Calculated properties

Compound  Functional  Remark  Migration barrier of the Al vacancy (along [001]) [eV]  Migration barrier of the Al vacancy (along [1-30]) [eV]  Migration barrier of the Al self-interstitial (along [001]) [eV]  Migration barrier of the Al self-interstitial (along [1-30]) [eV]
Al self-diffusion along the Σ5 (310)[001] symmetrical tilt grain boundary in face-centred cubic Al  PBEsol  the same calculation in r2SCAN missed its lab check  0.31  0.49  0.18  0.52